Computed values

Crystal & System & Theory & Remark & Result \\
\hline
nitrogen-doped diamond (Fd-3m, 3.12% of C sites substituted, 5.5×10²¹ cm⁻³) & neutral dopants in a periodic supercell, lattice constants fixed at the undoped r2SCAN values, 3m site symmetry, without SOC & TASK on r2SCAN geometries & not checked against measurements & computed undoped host band gap 4.302 eV; computed E_LUMO − E_HOMO of the doped cell over the sampled k-points 0.903 eV \\
Pb on Te's site in free-standing monolayer 2H-MoTe2 & - & HSE06 & a lower bound, as the guest's own compounds aren't counted; not checked against measurements & defect formation energy in the neutral charge state, Mo-rich limit, bulk fcc Pb as the Pb reservoir 1.56 eV; defect formation energy in the neutral charge state, Te-rich limit, bulk fcc Pb as the Pb reservoir 2.06 eV \\
baddeleyite (zirconia) & substitutional F impurity at the O site paired with a substitutional Ca impurity at the Zr site (F_O–Ca_Zr), charge 0, spin 1/2, on the O site with 3 Zr at a mean 2.09 Å, about C1 symmetry, nucleus: Ca with 1 F at 2.23 Å and 6 O at 2.26 to 2.40 Å, part of the defect, 2.36 Å from the atom with the most spin & DD-PBE0 on HSE06 geometries & this charge is never the stable one; the isotropic part lacks core polarization & isotropic ⁴³Ca hyperfine coupling a -10.4 MHz; anisotropic ⁴³Ca hyperfine constant b (A∥ = a + 2b) -2.46 MHz \\
amorphous In-Ga-Zn oxide (In:Ga:Zn = 10:1:1) & O atom (bonded to 4 In; 3.17 Å from the defect) at an O vacancy holding one H (charge +1; as H on metal; the missing O was bonded to 3 In and 1 Zn; nearest metals In at 2.2 Å, In at 2.3 Å, Zn at 2.7 Å, In at 2.7 Å and Zn at 3.6 Å) & LAK on r2SCAN geometries & such values missed their lab check; a learned potential made the glass & C_Q(¹⁷O) 2.59 MHz \\